Simulation summary

crystal  symmetry  theory  remark  Pockels coefficient (r41) [pm/V]  Pockels coefficient (r63) [pm/V]  Pockels coefficient (r52) [pm/V]
Y3TaO7  C222_1  DFT-r2SCAN  signs depend on the cell's orientation  0.72  -0.59  -0.02